Computed values

We ran ωB97M-V//PBE0-D3(BJ) on the gas-phase reaction AlMe2(StBu) → AlMe2(SH) + Me2C=CH2 (remark: not checked against measurements) and found that its ΔG_rxn at 298 K and 1 bar is 6 kJ/mol.
We ran ωB97M-V//PBE0-D3(BJ) on the gas-phase reaction Zn(Me-amd)2 + H2O → Zn(OH)(Me-amd) + HMe-amd (Me-amd: N,N'-dimethylacetamidinato) (remark: not checked against measurements) and found that its ΔG_rxn at 298 K and 1 bar is 22 kJ/mol, its ΔG_rxn at 500 K and 1 bar is 10 kJ/mol and its ΔG_rxn at 700 K and 1 bar is -2 kJ/mol.
When the gas-phase reaction [ZnMe(SH)]2 → 2 ZnMe(SH) is calculated with ωB97M-V//PBE0-D3(BJ) (remark: not checked against measurements), the ΔG_rxn at 298 K and 1 bar is 20 kJ/mol, the ΔG_rxn at 500 K and 1 bar is -18 kJ/mol and the ΔG_rxn at 700 K and 1 bar is -55 kJ/mol.